Computed values

Crystal  System  Functional  Remark  Saturation uptake per unit area, until sites run out or further molecules gain over 0.8 eV less than the first [molecules per nm²]
amorphous HfO2 surface bearing 6.7 OH groups per nm²  inhibitor layer of trichloro(propyl)silane (bound by Si(nPr)Cl3 + H* → SiC3H7Cl2* + HCl), 1.19 nm² of surface per supercell  rev-vdW-DF2//r2SCAN+rVV10  r2SCAN+rVV10 missed its lab check on layers' densities and losses; one patch of a glass that a learned potential made  2.5